First-principles data

[r²SCAN + SOC] orthorhombic Nb2TiUO10 [Fddd, orthorhombic], holes in the valence band (remark: The holes are so heavy that they may hop rather than move in bands, which the calculation assumes): thermoelectric power at 600 K and a carrier density of 1e+18 cm⁻³ = 823 μV K⁻¹, thermoelectric power at 600 K and a carrier density of 1e+19 cm⁻³ = 625 μV K⁻¹, thermoelectric power at 600 K and a carrier density of 1e+20 cm⁻³ = 427 μV K⁻¹, thermoelectric power at 600 K and a carrier density of 1e+21 cm⁻³ = 231 μV K⁻¹
[r²SCAN + SOC] monoclinic ordered AgTe0.5S1.5 [Cc, monoclinic], electron carriers: thermoelectric power at 900 K and a carrier density of 1e+18 cm⁻³ = -701 μV K⁻¹, thermoelectric power at 900 K and a carrier density of 1e+19 cm⁻³ = -503 μV K⁻¹, thermoelectric power at 900 K and a carrier density of 1e+20 cm⁻³ = -307 μV K⁻¹, thermoelectric power at 900 K and a carrier density of 1e+21 cm⁻³ = -122 μV K⁻¹
[r²SCAN+rVV10] rhombohedral MnZnTeSe [R3m, rhombohedral]: ω_max = 238 cm⁻¹, frequency of the highest longitudinal optical (LO) mode at the Γ point = 238 cm⁻¹, ⟨ω_ph⟩ = 140 cm⁻¹, Θ_D from the first moment of the phonon DOS = 268 K, largest phonon band gap = 12 cm⁻¹, vibrational energy at 0 K = 25.9 meV atom⁻¹
[r²SCAN] titanite-type CaGe2O5 [C2/c]: static dielectric constant = 11.3; vs experiment: CaGe2O5 (phase not stated): static permittivity = 10.9 (ceramic, at 10 GHz)